DFT results

r2SCAN + T-matrix and Boltzmann transport predicts that a fluorine-for-phosphorus substitution (F_P) in zinc-blende BP (BTE-RTA, T = 300 K, n_def = 1×10²⁰ cm⁻³, defect charge -1, spin moment 1 μ_B, off-site F, scattering by free carriers excluded) (remark: this method missed its lab check on dopants that give free carriers; leaves out scattering by the defect's spin or reorientation) has a phonon frequency at 50% cumulative lattice thermal conductivity of 3.1 THz and a cutoff phonon mean free path for 50% accumulation of κ_lat of 730 nm.